rVV10 predicts that Ga<sub>Hg</sub> in trigonal HgGeTe in P3m1, no. 156 (doped with 25% gallium) has a density of states within about 0.4 eV of the Fermi level of 0.313 states/eV per atom.
DFT (PBEsol) gives the (001) surface of KAsF6 in C2/m (12.6 Å film) an ionization potential of 9.65 eV.
r2SCAN+rVV10 gives a (010)-oriented surface of monoclinic FeNb<sub>2</sub>O<sub>6</sub> in C2/m, no. 12 (slab thickness = 7.5 Å) an ionization potential of 3.86 eV.
r2SCAN meta-GGA gives a (001)-oriented surface of monoclinic RbAgS<sub>3</sub> in C2/c, no. 15 (slab thickness = 14.0 Å) a surface energy of 0.14 J/m².
r2SCAN meta-GGA predicts that Si<sub>Al</sub> (site 1 of 4) in monoclinic Ga<sub>2</sub>Al<sub>2</sub>NP<sub>3</sub> in Pm, no. 6 (1 out of 8) has a lattice constant a of 7.408 Å, a lattice constant b of 3.678 Å, a lattice constant c of 10.32 Å, a mean distance from the doped site to its 4 nearest neighbours of 2.228 Å and a change in volume per atom of -0.682 %.
r2SCAN+D4 predicts that Sb<sub>S</sub> (site 1 of 6) in monoclinic CdZn<sub>7</sub>S<sub>6</sub>Se<sub>2</sub> in Cm, no. 8 (1 out of 12) (remark: doubtful: the moment doesn't fit the electron count, so bands are partly filled on this k-mesh) has a net spin moment of the cell of 0.778 μB and a largest spin moment on one atom of 0.207 μB.
HSE06 hybrid DFT gives neutral Al<sub>C</sub> (next to 6 Ti) in trigonal Ti<sub>3</sub>WAl<sub>2</sub>C<sub>2</sub> in P3m1, no. 156 (cell size N<sub>atoms</sub> = 32) a density of states within about 0.4 eV of the Fermi level of 0.332 states/eV per atom.
DFT (PBEsol) predicts that neutral V<sub>N</sub> (site 4 of 6) in monoclinic K<sub>2</sub>CdN<sub>12</sub> in C2/m, no. 12 (cell size N<sub>atoms</sub> = 45) has a mean outward shift of the defect site's first shell of neighbours of -0.180 Å and a largest shift of a host atom of 0.381 Å.
r2SCAN+rVV10 predicts that neutral B<sub>Ge</sub> in hexagonal Co<sub>6</sub>BGe<sub>2</sub> in P-62m, no. 189 (cell size N<sub>atoms</sub> = 27) has a density of states within about 0.4 eV of the Fermi level of 0.739 states/eV per atom, a spin polarisation near the Fermi level of -67.00 %, a net spin moment of the cell of 22.73 μB and a largest spin moment on one atom of 1.496 μB.
DFT (PBEsol) predicts that Ti3AgTe6 in R-3 (remark: without LO-TO splitting) has a top optical phonon of 259 cm⁻¹.
MACE-MPA-0 (machine-learned potential) gives tetragonal CrFePd<sub>2</sub>Pt<sub>4</sub> in P4/mmm, no. 123 an elastic Debye temperature of 332.4 K.
MACE-MPA-0 (machine-learned potential) gives hexagonal MnCo<sub>6</sub>P<sub>4</sub> in P-6m2, no. 187 a bulk modulus of 217 GPa.
r2SCAN+rVV10 gives Pt<sub>Zn</sub> in ZnSe (1 out of 16) a net spin moment of the cell of 2 μB and a largest spin moment on one atom of 0.817 μB.
HSE06 hybrid DFT predicts that Ru substituting for Mg in akimotoite (MgSiO3) in R-3 (1 in 14) has a lattice constant a of 4.722 Å, a lattice constant c of 13.63 Å, a mean distance from the doped site to its 6 nearest neighbours of 2.106 Å and a change in volume per atom of 0.447 %.
DFT (PBEsol) predicts that a (001)-oriented surface of orthorhombic WPt<sub>2</sub> in Cmcm, no. 63 (slab thickness = 9.0 Å) has a theoretical band gap of 0.00 eV.
PET-OMAD-S (machine-learned potential) gives tetragonal ordered Mg<sub>0.5</sub>Zn<sub>0.5</sub>Pd in P4/mmm, no. 123 a shear modulus (Hill average) of 47.85 GPa, a Young's modulus (Hill average) of 126.6 GPa, an elastic constant C11 of 179.2 GPa, an elastic constant C12 of 75.99 GPa, an elastic constant C13 of 106.3 GPa and an elastic constant C33 of 136.4 GPa.